First-principles data

PBEsol gives CdZnHf4O10 (Amm2) a formation enthalpy of -3.01 eV per atom.